Calculated properties

With PBEsol, we obtain for Si: the Si(001) surface with 1 N and 1 H added, and 3 Si removed, structure 040bfa a net change in energy since the start of -0.68 eV.
With PBEsol, we obtain for SiO2: α-quartz with 1 Al and 1 H added, and 2 O and 1 Si removed, in charge state +2, structure be6b2f a net change in energy since the start of -1.15 eV.